Simulation summary

Q: What does r2SCAN ΔSCF on r2SCAN+rVV10 geometries give for a surface Ir atom (bonded to 9 Ir, and to W of the adsorbate; level with the adsorbate-free surface's top heavy atom) beside intact adsorbed WCl5 on bare Ir(111) (coverage 0.98 per nm²) (remark: its lab check passed, but had no case like this)?
A: The binding energy of the Ir 4f7/2 photoemission line (zero at the Fermi level, calibrated using one measured line) is 60.71 eV, the ΔBE(Ir 4f7/2) vs. the substrate peak is -0.10 eV, the Ir 4f7/2 core-level shift excluding final-state screening, relative to the same line of the substrate is -0.46 eV and the final-state (screening) contribution to the Ir 4f7/2 binding energy shift from the substrate line is 0.36 eV.